{"formula": "GeSi7", "sg": "P-43m", "case": "-2.25% biaxial strain in the (001) plane, other dimensions held", "xc": "GFN1-xTB (tight binding)", "lowest optical phonon at the zone centre (negative if imaginary) [cm⁻¹]": 84.52}